Simulation summary

compound & system & functional & remark & result \\
\hline
N on O's site in amorphous InGaZnO4 & at an O site originally bonded to Ga at 1.89 Å, Zn at 2.02 Å, In at 2.18 Å & r2SCAN & a learned potential made the glass; not checked against measurements, and a related check on crystals missed; one site in one model & O vacancy filling energy relative to ½N$_{2}$ (q = 0 empty, q = -1 filled, E$_{F}$ at the CBM, negative if exothermic) -0.43 eV; O vacancy filling energy relative to ½N$_{2}$ (q = +2 empty, q = -1 filled, E$_{F}$ at the CBM, negative if exothermic) 0.18 eV \\
fluorine-on-oxygen substitutional defect in amorphous indium-gallium-zinc oxide (In:Ga:Zn molar ratio of 1:3:2) & in place of an O atom that had three Ga nearest neighbors at 1.85, 1.87 and 1.89 Å & r2SCAN & a learned potential made the glass; not checked against measurements; one site in one model & O vacancy filling energy relative to ½F$_{2}$ (q = 0 empty, q = +1 filled, E$_{F}$ at the CBM, negative if exothermic) -3.62 eV; O vacancy filling energy relative to ½F$_{2}$ (q = +2 empty, q = +1 filled, E$_{F}$ at the CBM, negative if exothermic) -2.98 eV \\
substitutional N on the O site in amorphous In-Zn-O (In:Zn = 2:1) & O site originally coordinated by three In at 2.11, 2.14 and 2.16 Å and one Zn at 2.39 Å & HSE06 (relaxed in HSE06) & a learned potential made the glass; not checked against measurements, and a related check on crystals missed; one site in one model & O vacancy filling energy relative to ½N$_{2}$ (q = 0 empty, q = -1 filled, E$_{F}$ at the CBM, negative if exothermic) 1.53 eV; O vacancy filling energy relative to ½N$_{2}$ (q = +2 empty, q = -1 filled, E$_{F}$ at the CBM, negative if exothermic) 3.37 eV \\
Cl on O's site in amorphous In-Ga-Zn oxide (In:Ga:Zn = 2:3:1) & at an O site originally bonded to Ga at 1.84 Å, Ga at 1.87 Å, In at 2.07 Å & r2SCAN & a learned potential made the glass; not checked against measurements; one site in one model & O vacancy filling energy relative to ½Cl$_{2}$ (q = 0 empty, q = +1 filled, E$_{F}$ at the CBM, negative if exothermic) -1.15 eV; O vacancy filling energy relative to ½Cl$_{2}$ (q = +2 empty, q = +1 filled, E$_{F}$ at the CBM, negative if exothermic) -2.24 eV \\